With LAK, we obtain for HfZrTi2Si8 [Cm] (remark: doubtful: it includes the strain energy of another functional's geometry) an energy of formation of -0.5 eV/atom.

Calculations on TiTaNbC3 [P3m1] with DFT (PBE) (remark: doubtful: it includes the strain energy of another functional's geometry) yield an energy of formation of -0.7 eV/atom.